Calculated properties

scandium lutetium oxide ScLuO3 [R-3c] by HSE06+D3(BJ)-ATM → calculated band gap 4.75 eV
Ba2TaSnO6 [P4/mmm] by revTPSS → calculated band gap 0.00 eV
MgGe2WO5 [P3m1] by rVV10 (remark: doubtful) → density of states within about 0.2 eV of the Fermi level 0.331 states/eV per atom
lithium aluminum ditelluride [I-42d], lattice fixed to that of LiGaTe2 by PET-OMat-S+D3(BJ) (machine-learned potential) → lowest optical phonon at the zone centre (negative if imaginary) 48.39 cm⁻¹